Calculated properties

IrBi2 [P21/c], (010) surface, 10.2 Å film
functional: DFT-PBEsol
average nearest-neighbor distance: 2.670 Å
distance between the top and bottom atomic planes of the slab: 9.013 Å
closest atom–atom distance: 2.603 Å